Simulation summary

compound & space group & case & functional & remark & result & experimental value \\
\hline
WMnSr$_{2}$O$_{6}$ & P2$_{1}$/c, No. 14 & - & r²SCAN+U & - & rms displacement at 298 K (W, a) 0.059 Å; rms displacement at 298 K (W, b) 0.060 Å; rms displacement at 298 K (W, c) 0.061 Å; rms displacement at 298 K (O, a) 0.091 Å; rms displacement at 298 K (O, b) 0.097 Å; rms displacement at 298 K (O, c) 0.094 Å & - \\
HgMgS$_{2}$ & R3m, No. 160 & - & DFT (r2SCAN) & - & highest polar longitudinal frequency 381 cm-1 & - \\
MnCr2F8 & I-42m & - & r²SCAN+U & - & vibrational free energy (50 K) 58 meV/atom; vibrational free energy (100 K) 56 meV/atom; vibrational free energy (200 K) 46 meV/atom; vibrational free energy (298 K) 29 meV/atom; vibrational free energy (600 K) -64 meV/atom; vibrational free energy (1000 K) -243 meV/atom & - \\
sulvanite copper niobium sulfide & - & holes & HSE06 + spin-orbit coupling & - & Seebeck coefficient at 300 K (doping 1e+18 per cm³) 581 μV/K; Seebeck coefficient at 300 K (doping 1e+19 per cm³) 386 μV/K; Seebeck coefficient at 300 K (doping 1e+20 per cm³) 206 μV/K; Seebeck coefficient at 300 K (doping 1e+21 per cm³) 73 μV/K & - \\
CaSr$_{2}$TeO$_{6}$ & P2$_{1}$/c, No. 14 & - & DFT (r2SCAN) & - & static permittivity 13 & - \\
Sr$_{2}$C$_{3}$ & Fdd2, No. 43 & holes & r²SCAN + spin-orbit coupling & The undoped crystal's own electrons and holes change the coefficient by 10 μV/K or more up to 10¹⁸ per cm³ at 900 K, and the second set's often at heavier doping and lower temperature too. Those values hang on the gap, and on giving electrons and holes the same relaxation time. r2SCAN usually makes a gap too narrow. HSE06 gives these bands a gap of 1.70 eV & Seebeck coefficient at 600 K (doping 1e+18 per cm³) 672 μV/K; Seebeck coefficient at 600 K (doping 1e+19 per cm³) 474 μV/K; Seebeck coefficient at 600 K (doping 1e+20 per cm³) 280 μV/K; Seebeck coefficient at 600 K (doping 1e+21 per cm³) 114 μV/K & - \\
In$_{2}$Zn$_{3}$Te$_{6}$ & R3, No. 146 & 300 K & r²SCAN+rVV10 & - & median free path (heat carriers) 100 nm; median speed (heat carriers) 1.6 km/s; median lifetime (heat carriers) 57 ps & - \\
SrGeOS & Pbcm & at 600 K & DFT (r2SCAN) & - & lattice thermal conductivity (a) 1.2 W/(m K); lattice thermal conductivity (b) 1.9 W/(m K); lattice thermal conductivity (c) 4.7 W/(m K) & - \\
RhLiS$_{2}$ & P$\bar{3}$m1, No. 164 & 600 K & DFT (r2SCAN) & - & frequency below which heat is carried in 100 nm grains (50%) 120 cm-1; frequency below which heat is carried in 100 nm grains (90%) 185 cm-1 & - \\
KDP-type ammonium dihydrogen arsenate & - & electrons & r²SCAN + spin-orbit coupling & - & Seebeck coefficient at 300 K (doping 1e+18 per cm³) -412 μV/K; Seebeck coefficient at 300 K (doping 1e+19 per cm³) -220 μV/K; Seebeck coefficient at 300 K (doping 1e+20 per cm³) -72 μV/K & - \\
BeZnSe$_{2}$ & I$\bar{4}$2d, No. 122 & - & DFT (r2SCAN) & - & highest polar longitudinal frequency 519 cm-1 & - \\
moganite-type aluminum phosphate & P2/c, No. 13 & - & DFT (r2SCAN) & - & highest phonon frequency 1261 cm-1; highest longitudinal phonon frequency at gamma 1261 cm-1; mean phonon frequency 552 cm-1; Debye temperature of the mean phonon frequency 1059 K; widest phonon gap 309 cm-1; zero point energy 102.7 meV/atom & AlPO4 (α-quartz type, P3121): Debye temperature = 492.5 K (298 K, from elastic constants, ultrasonic pulse) \\